We ran TASK on a Ge dangling bond (backed by three O) with P in place of the Ge near the interface of nitrided GeO2 on Ge(001) (5.1 Å deep in a-GeO₂, measured from interface 1) (remark: one site in one model; one charge is only metastable; the same calculation in HSE06 missed its lab check) and found that its thermodynamic charge-state transition energy (+1/0) from the top of the germanium valence band is -0.86 eV.